First-principles data

tetragonal O9 Pb3 Sn1 Ti2 (space group P4mm, no. 99) by MACE-MPA-0 (machine-learned potential) (remark: without LO-TO splitting) => highest optical phonon frequency at Γ 878 cm^-1
rhombohedral arsenic triiodide (space group R3̄, no. 148), +2% uniaxial deformation along [11̄00], cell otherwise fixed by r²SCAN+D3(BJ) => mean nearest-neighbour distance 2.659 angstrom, d_min(As–first shell) 2.658 angstrom, longest As bond length in the first coordination shell 3.265 angstrom
rhombohedral In1 Pb1 S1 (space group R3̄m, no. 166) by DFT-LDA => ΔHf -0.25 eV per atom
monoclinic Ca2 In1 Te5 Y1 (space group P2₁, no. 4) by HSE06@PBE => calculated Eg 1.49 eV